monoclinic MoTl₃Cl₇ (space group Cm) was studied in r2SCAN+U+rVV10, where its electron effective mass equals 1.80 mₑ.

Within r2SCAN+rVV10, Sr6PN2Cl3 (space group C2/m) is found to have an electron effective mass of 0.58 mₑ.

Within r2SCAN+rVV10, orthorhombic SnSr₂S₄ (space group Pnma) is found to have an electron effective mass of 0.64 mₑ.

Within r2SCAN meta-GGA, monoclinic In₂BaSi₃O₁₀ (space group P2₁/m) is found to have an electron effective mass of 0.44 mₑ.

Within r2SCAN+rVV10, monoclinic PuLa₂Cs₃S₆ (space group C2/m) is found to have an electron effective mass of 30.00 mₑ.

monoclinic InSbF₆ (space group C2/m) was studied in r2SCAN meta-GGA, where its electron effective mass equals 0.61 mₑ.

Within r2SCAN+U, tetragonal NbCrGaO₆ (space group P4₂nm) is found to have an electron effective mass of 6.60 mₑ.

rhombohedral Ba₂Li₂TeO₆ (space group R3̄m) was studied in r2SCAN meta-GGA, where its electron effective mass equals 0.52 mₑ.

glaserite-type V₂LuRb₃O₈ was studied in r2SCAN meta-GGA, where its electron effective mass equals 1.70 mₑ.

KNaRuBr6 (space group P312) was studied in r2SCAN+rVV10, where its electron effective mass equals 5.20 mₑ.

hexagonal NbSeS (space group P6₃mc) was studied in r2SCAN+rVV10, where its electron effective mass equals 3.10 mₑ.

monoclinic Cu₃SbS₃ was studied in r2SCAN meta-GGA, where its electron effective mass equals 0.99 mₑ.

Within r2SCAN+rVV10, AsI3 (space group R-3) is found to have an electron effective mass of 1.20 mₑ.

Within r2SCAN+U, monoclinic FeCuLa₂O₆ (space group C2/m) is found to have an electron effective mass of 1.20 mₑ.

Within r2SCAN meta-GGA, trigonal Pu₂TlO₆ (space group P3̄1m) is found to have an electron effective mass of 2.00 mₑ.

monoclinic La₄N₂S₃ (space group C2/c) was studied in r2SCAN meta-GGA, where its electron effective mass equals 1.10 mₑ.

trigonal VZn₂Rb₃F₉ (space group P3̄m1) was studied in r2SCAN+U, where its electron effective mass equals 0.50 mₑ.

triclinic C₂₈H₂₂N₄O₂ (space group P1̄) was studied in r2SCAN+rVV10, where its electron effective mass equals 7.00 mₑ.

Within r2SCAN+rVV10, tetragonal BaLi₂CsCl₅ (space group P4/mmm) is found to have an electron effective mass of 0.94 mₑ.

Within r2SCAN+rVV10, rhombohedral Ga₂KCsCl₈ (space group R3̄) is found to have an electron effective mass of 0.63 mₑ.

Within r2SCAN+U, monoclinic MoV₂BaO₈ (space group C2/m) is found to have an electron effective mass of 14.00 mₑ.

rhombohedral Er₄Ba₃O₉ (space group R32) was studied in r2SCAN meta-GGA, where its electron effective mass equals 0.96 mₑ.

monoclinic AlRb₆P₃ (space group P2₁/m) was studied in r2SCAN+rVV10, where its electron effective mass equals 0.29 mₑ.

Within r2SCAN+rVV10, Rb2GeBr2Cl4 (space group I4/mmm) is found to have an electron effective mass of 0.46 mₑ.

Within r2SCAN+rVV10, Na3Pu2Cl8 (space group C2/m) is found to have an electron effective mass of 4.50 mₑ.

Within r2SCAN meta-GGA, rhombohedral BiNb₃P₆O₂₄ (space group R3) is found to have an electron effective mass of 7.30 mₑ.

Within r2SCAN meta-GGA, Y2SiO4(CO3) (space group P-1) is found to have an electron effective mass of 4.00 mₑ.

triclinic C₃H₅N₅O₆ (space group P1̄) was studied in r2SCAN+rVV10, where its electron effective mass equals 42.00 mₑ.

Within r2SCAN+rVV10, monoclinic NbBr₃Cl (space group C2/m) is found to have an electron effective mass of 2.20 mₑ.

trigonal Sr₂H₃Cl (space group P3̄m1) was studied in r2SCAN meta-GGA, where its electron effective mass equals 0.57 mₑ.

Rb3DyCl6 (space group P21/c) was studied in r2SCAN+rVV10, where its electron effective mass equals 2.70 mₑ.

TlInMo2O8 (space group Pnma) was studied in r2SCAN meta-GGA, where its electron effective mass equals 3.90 mₑ.